{"compound": "CdMoTeO6 (cadmium telluromolybdate)", "space_group": "P-421m", "system": "holes in the valence band", "method": "r²SCAN+SOC", "Seebeck coefficient at 900 K (doping 1e+18 per cm³) [μV/K]": 839, "Seebeck coefficient at 900 K (doping 1e+19 per cm³) [μV/K]": 641, "Seebeck coefficient at 900 K (doping 1e+20 per cm³) [μV/K]": 442, "Seebeck coefficient at 900 K (doping 1e+21 per cm³) [μV/K]": 242}
{"compound": "MgCdSeS", "space_group": "R3m", "system": "electrons", "method": "r²SCAN+SOC", "Seebeck coefficient at 900 K (doping 1e+18 per cm³) [μV/K]": -424, "Seebeck coefficient at 900 K (doping 1e+19 per cm³) [μV/K]": -233, "Seebeck coefficient at 900 K (doping 1e+20 per cm³) [μV/K]": -85}
{"compound": "Cu2ZnGeTe2S2", "space_group": "C2", "system": "holes in the valence band", "method": "HSE06+SOC", "Seebeck coefficient at 900 K (doping 1e+18 per cm³) [μV/K]": 556, "Seebeck coefficient at 900 K (doping 1e+19 per cm³) [μV/K]": 488, "Seebeck coefficient at 900 K (doping 1e+20 per cm³) [μV/K]": 299, "Seebeck coefficient at 900 K (doping 1e+21 per cm³) [μV/K]": 143}
{"compound": "Sr2SnSbP", "space_group": "P21/m", "system": "holes in the valence band", "method": "r²SCAN+SOC", "remark": "The undoped crystal's own electrons and holes change the coefficient by 10 μV/K or more up to 10¹⁸ per cm³ at 600 K and up to 10¹⁹ at 900 K, and the second set's often at heavier doping and lower temperature too. Those values, of which some even have their sign reversed, hang on the gap, and on giving electrons and holes the same relaxation time. r2SCAN usually makes a gap too narrow. HSE06 gives these bands a gap of 0.83 eV", "Seebeck coefficient at 900 K (doping 1e+18 per cm³) [μV/K]": -229, "Seebeck coefficient at 900 K (doping 1e+19 per cm³) [μV/K]": 335, "Seebeck coefficient at 900 K (doping 1e+20 per cm³) [μV/K]": 293, "Seebeck coefficient at 900 K (doping 1e+21 per cm³) [μV/K]": 91}